Calculated properties

monoclinic C₂Pd₃ [C2/m] was studied in r2SCAN meta-GGA, where its atomic volume equals 12.8 Å3/atom.
Within r²SCAN+rVV10, Zn3O2S [Pmc21] is found to have a formation energy per atom of -1.37 eV/atom.
tetragonal AuHfInO₅ [P42₁2] was studied in r2SCAN meta-GGA, where its net magnetization equals 0.00 μB/atom.
DyVO3 [Pnma] was studied in r²SCAN+U, where its mass density equals 7.77 g/cm^3 and its E_compound − E_competing phases equals -59 meV/atom.
Within r2SCAN meta-GGA, tetragonal B₂Fe₂IrMn [I4₁md] is found to have a bulk modulus of 194 GPa.
Within r2SCAN meta-GGA, triclinic AlCaN₅Sr₂W [P1̄] is found to have a net magnetization of 0.00 μB/atom.
Within r2SCAN meta-GGA, tetragonal MoO₅Sc₂ [P4₂/m] is found to have a formation energy per atom of -3.12 eV/atom.
Within r2SCAN meta-GGA, tetragonal cobalt(II) sulfide (CoS) [P4₂/mnm] is found to have a bulk modulus of 51 GPa.
Within r2SCAN meta-GGA, monoclinic CuV [P2₁/m] (nonmagnetic calculation) is found to have an atomic volume of 12.4 Å3/atom.
tetragonal AlPSe₄ [I4̄] was studied in diffusion Monte Carlo on cohesion (with LDA's fixed nodes, against r²SCAN), where its DMC correction to the cohesive energy equals 0.04 eV/atom.
hexagonal Ba₃O₂₁Ta₂Ti₆ [P6₃/mcm] was studied in r2SCAN meta-GGA (remark: the magnetic order is undecided), where its net magnetization equals 0.06 μB/atom.
V3PdSb3 [Ama2] was studied in r²SCAN+rVV10, where its net magnetization equals 0.00 μB/atom.
Within r²SCAN+U, the (001) surface of K2Mn7Fe4O20(OH)2 [C2/m] is found to have a surface energy of 0.79 J/m^2.
monoclinic CuFe₂S₂Se₂Tl [P2] was studied in r2SCAN meta-GGA, where its maximum local magnetic moment equals 3.34 μ_B, its μ_0M equals 0.00 T and its E(lowest non-FM order) − E(FM) equals -435 meV per magnetic atom.
Within r2SCAN meta-GGA, tetragonal NbNi₄Ti₅ [P4/m] is found to have an atomic volume of 14.1 Å3/atom.
LaW4O12 [Im-3m] was studied in r2SCAN meta-GGA, where its net magnetization equals 0.00 μB/atom.
Within r²SCAN+U, NiPtGeO5 [Cc] is found to have a formation energy per atom of -1.25 eV/atom.
Within r²SCAN+rVV10, orthorhombic Cu₂P₂Pt [Cmcm] (nonmagnetic calculation) is found to have an atomic volume of 20.0 Å3/atom.
triclinic As₂Be₂O₇ [P1̄] was studied in DD-r²SCANH with spin-orbit coupling, where its calculated band gap equals 6.18 eV.
Within r²SCAN+rVV10, Zr3Se5 [P-1] (no spin) is found to have a density of states at the Fermi level of 0.31 per eV per atom.
monoclinic Gd₃Nb₄O₃ [C2/m] was studied in r2SCAN meta-GGA (remark: the magnetic order is undecided), where its maximum local magnetic moment equals 7.61 μ_B, its μ_0M equals 0.00 T, its magnitude of the spin polarisation of the Fermi-level density of states equals 0.00 % and its E(lowest non-FM order) − E(FM) equals -4 meV per magnetic atom.
Within r²SCAN+U, double perovskite bismuth iron chromium oxide is found to have a net magnetization of 0.20 μB/atom.
BaGa4C5 [Pm] was studied in r²SCAN+rVV10, where its net magnetization equals 0.00 μB/atom.
cubic Ag₂AlIO₆ [Fm3̄m] was studied in HSE06 hybrid DFT, where its calculated band gap equals 1.43 eV.